Calculated properties

* gaseous TiMe4: PBE0-D3(BJ) dipole moment 0.01 D, HOMO energy level -7.53 eV, calculated H-L gap 6.23 eV, zero-point correction 356.3 kJ/mol, standard molar entropy S°_m(298 K) 414 J/(mol K), harmonic vibrational frequency of the most intense IR band 595 cm^-1